AlBGaN₃ (space group #36), neutral interstitial B, 24-atom supercell, referenced to the pure elements / PET-OMat-S (machine-learned potential) / defect formation energy: 4.0 eV
WPt2Ge3 (space group Pmc21), neutral Ge interstitial, 24-atom cell, from the pure elements / r2SCAN+SOC (remark: doubtful: it includes the strain energy of another functional's geometry) / defect formation energy: 5.1 eV
AsI₆KNa₂ (space group #146), neutral K-on-Na antisite (site 2 of 2), 40-atom supercell, referenced to the pure elements / DFT (LDA) (remark: doubtful: it includes the strain energy of another functional's geometry) / defect formation energy: -0.6 eV
MgHfNi4 (space group F-43m), neutral H interstitial, 24-atom cell, from the pure elements / r2SCAN+rVV10 / defect formation energy: 0.3 eV
Ca₂H₆LiTc (space group #225), neutral Tc-on-Li antisite, 40-atom supercell, referenced to the pure elements / hybrid DFT (HSE06) / defect formation energy: 1.6 eV
Sc₅Te₂ (space group #63), neutral vacancy on the Sc sublattice (site 2 of 5), 28-atom supercell, Sc-rich conditions / hybrid DFT (HSE06) (remark: doubtful: it includes the strain energy of another functional's geometry) / defect formation energy: 0.2 eV
In9Sn2Bi (space group P4/mmm), neutral Bi-on-Sn antisite, 24-atom cell, from the pure elements / r2SCAN+D3(BJ)-ATM (remark: doubtful: the cells may differ in a second way, such as a distortion that only some of them made, so their differences needn't come from the stated change) / defect formation energy: -0.1 eV
C₅MoNbW₃ (space group #156), neutral vacancy on the C sublattice (site 2 of 5), 40-atom supercell, referenced to the pure elements / DFT (r2SCAN) / defect formation energy: 2.5 eV
Ca₃N₃Ta (space group #63), neutral vacancy on the Ca sublattice (4-fold site), 28-atom supercell, referenced to the pure elements / DFT (PBEsol) / defect formation energy: 4.3 eV
Cu₂SSe₃SiZn (space group #1), neutral vacancy on the Cu sublattice, 40-atom supercell, referenced to the pure elements / DFT (PBEsol) / defect formation energy: 0.3 eV
AlCr₈HfTa₂ (space group #156), neutral vacancy on the Cr sublattice (site 1 of 4), 36-atom supercell, referenced to the pure elements / PET-OMat-S (machine-learned potential) / defect formation energy: 2.9 eV
MoNb₂Se₆ (space group #2), neutral interstitial Nb, 36-atom supercell, referenced to the pure elements / DFT (r2SCAN) (remark: doubtful: it includes the strain energy of another functional's geometry) / defect formation energy: 0.1 eV
Co₃NiP₄ (space group #6), neutral vacancy on the P sublattice (next to 5 Co and 1 Ni), 32-atom supercell, referenced to the pure elements / SevenNet-0 (machine-learned potential) / defect formation energy: 1.8 eV
CuRhV₆ (space group #200), neutral vacancy on the Rh sublattice, 32-atom supercell, referenced to the pure elements / TM (remark: doubtful: it includes the strain energy of another functional's geometry) / defect formation energy: 4.6 eV
AuIrV₆ (space group #200), neutral Ir-on-Au antisite, 32-atom supercell, referenced to the pure elements / hybrid DFT (HSE06) (remark: doubtful: it includes the strain energy of another functional's geometry) / defect formation energy: -2.6 eV
Br₂Se₂Zr (space group #12), neutral vacancy on the Se sublattice (site 2 of 2), 30-atom supercell, referenced to the pure elements / vdW-DF (remark: doubtful: it includes the strain energy of another functional's geometry) / defect formation energy: -0.1 eV
ordered In₀.₅Ga₀.₅Sb (space group #21), neutral vacancy on the Ga sublattice (site 1 of 2), 36-atom supercell, referenced to the pure elements / hybrid DFT (HSE06) (remark: doubtful: it includes the strain energy of another functional's geometry) / defect formation energy: 0.6 eV
NbPt (space group #123), neutral vacancy on the Pt sublattice, 32-atom supercell, Nb-rich conditions / BEEF-vdW (remark: doubtful: it includes the strain energy of another functional's geometry) / defect formation energy: 2.1 eV
Hf3FeCo2 (space group P-3m1), neutral Fe vacancy, 36-atom cell, from the pure elements / DFT (PBEsol) / defect formation energy: 1.1 eV
C₂Mo₃N₂Ti (space group #187), neutral vacancy on the Mo sublattice (next to 3 C and 3 N), 32-atom supercell, referenced to the pure elements / rSCAN (remark: doubtful: it includes the strain energy of another functional's geometry) / defect formation energy: 2.5 eV
C₂N₃Ta₄W (space group #8), neutral vacancy on the N sublattice (site 2 of 3), 30-atom supercell, referenced to the pure elements / DFT (r2SCAN) / defect formation energy: 4.0 eV
SbTeY₂ (space group #166), neutral O interstitial, 28-atom supercell, referenced to the pure elements / DFT (PBEsol) / defect formation energy: -3.7 eV
Al₃Nb₂Ru₆Ti (space group #139), neutral vacancy on the Ru sublattice (next to 4 Al and 4 Nb), 24-atom supercell, referenced to the pure elements / GAM (remark: doubtful: it includes the strain energy of another functional's geometry) / defect formation energy: 3.7 eV
Cs3RbBr4 (space group I4/mmm), neutral Br interstitial, 32-atom cell, from the pure elements / DFT (r2SCAN) / defect formation energy: 0.8 eV
Al₂As₂In₃N₃ (space group #8), neutral vacancy on the In sublattice (site 2 of 3), 30-atom supercell, referenced to the pure elements / PET-OMat-S (machine-learned potential) / defect formation energy: 3.2 eV
Ge₇Si₆Sn (space group #8), neutral vacancy on the Ge sublattice (site 4 of 7), 42-atom supercell, referenced to the pure elements / DFT (PBEsol) / defect formation energy: 1.8 eV
Ga₃Nb₃Sb₃Ti₇ (space group #189), neutral vacancy on the Ti sublattice (8-fold site), 32-atom supercell, referenced to the pure elements / MS0 (remark: doubtful: it includes the strain energy of another functional's geometry) / defect formation energy: 1.9 eV
TiTa3Nb2C3 (space group P3m1), neutral C vacancy (site 3 of 3), 36-atom cell, from the pure elements / DFT (PBEsol) / defect formation energy: 2.6 eV
YFePdSi2 (space group I-4m2), neutral Fe interstitial, 25-atom cell, from the pure elements / DFT (r2SCAN) / defect formation energy: 3.2 eV
Be₃CdS₇Zn₃ (space group #160), neutral vacancy on the Zn sublattice (site 2 of 3), 42-atom supercell, referenced to the pure elements / SevenNet-l3i5 (machine-learned potential) / defect formation energy: 3.9 eV
YPd2Al (space group P63/mmc), neutral Al-on-Y antisite, 32-atom cell, from the pure elements / LAK (remark: doubtful: it includes the strain energy of another functional's geometry) / defect formation energy: 1.2 eV
AlGaMg₃N₄ (space group #9), neutral vacancy on the Mg sublattice (site 1 of 3), 36-atom supercell, referenced to the pure elements / DFT (PBEsol) (remark: doubtful: a label or description may not fit the structure that was computed) / defect formation energy: 3.9 eV